DFT results

YCo<sub>2</sub>In(001) slab (Pmma, #51), 14.1 Å thick by HSE06 → net magnetization 0.84 μB/atom
Zr<sub>2</sub>Br<sub>5</sub>Cl (Amm2, #38), Nb incorporated on the Zr sublattice (Nb<sub>Zr</sub>), 1 of 8 replaced by vdW-DF2 (remark: doubtful: it includes the strain energy of another functional's geometry) → substitutional energy 2.38 eV